Calculated properties

When the ligand transfer F* + Htfac → tfac* + HF (tfac = trifluoroacetylacetonate), which hands tfac to a top Li atom (originally bonded to 5 F) on LiF(100) (1.18 nm² cell) is calculated with r2SCAN+rVV10, the zero-point correction to the adsorption energy before reaction is 0 eV.

When the etch step *LaBr2 + HBr(g) → *LaBr2-Br + H (on 1 O), where Br is shared with La (HBr splitting its H-Br bond; once the site has reacted with 2 HBr) on bare hexagonal La2O3(0001) (1.20 nm² cell) is calculated with r2SCAN+rVV10, the ZPE correction to the reactant adsorption energy is 0.04 eV and the zero-point vibrational energy (ZPVE) contribution to the reaction energy from isolated reactants to product is 0.16 eV.

When the etch step *Zn + *OH + HI(g) → *Zn-I + H2O(g) (HI turning OH into H2O) on hydroxylated wurtzite ZnO(10-10), with 3.0 terminal OH, 3.0 bridging OH and 3.0 H2O per nm² (1.34 nm² cell) is calculated with r2SCAN+rVV10, the ZPE correction to the reactant adsorption energy is 0.04 eV and the change in zero-point energy from isolated reactants to isolated products is 0.08 eV.

When the reaction AlCl3(g) + NH2* → NH(AlCl2)* + HCl(g) (exchange with a surface group; the two bonds swap partners) at a surface Al atom on otherwise pristine AlN(10$\bar{1}$0) surface (a neighbouring N bears H, 1.23 nm² cell) is calculated with r2SCAN+rVV10, the zero-point energy correction to the adsorption energy before reaction is 0.10 eV and the zero-point vibrational energy (ZPVE) correction to the energy of reaction, from separated reactants to separated products is -0.08 eV.